Crystal, Symmetry, Case, Functional, Remark, Highest Γ-point phonon frequency [1/cm]
ordered Ge0.375Si0.625, R3m, uniaxial [0001] strain of -1.6%, Tersoff (force field), without LO-TO splitting, 519